{"compound": "(010)-oriented Al5InN6 surface", "space_group": "C2/m", "system": "t_film = 4.4 Å", "method": "GGA-PBEsol", "E_surf [J/m2]": 3.65}